First-principles data

| formula | system | functional | remark | core-level O 1s binding-energy shift (relative to its element's mean in the defect-free film) [eV] |
|---|---|---|---|---|
| non-crystalline InGaZnO$_4$ | O atom (of a hydroxyl; neighbours In at 2.12 Å (which has 6 O), In at 2.13 Å (6 O); H at 0.963 Å; 0.96 Å from the defect) at interstitial H (charge +1; as a hydroxyl; nearest metals In at 2.6 Å, In at 2.7 Å, Ga at 3.0 Å, Ga at 3.0 Å and Zn at 3.4 Å) | HSE06 ΔSCF on r2SCAN geometries | a learned potential made the glass; without the cell's charged background, about 0.2 eV higher per unit of positive charge | 0.74 |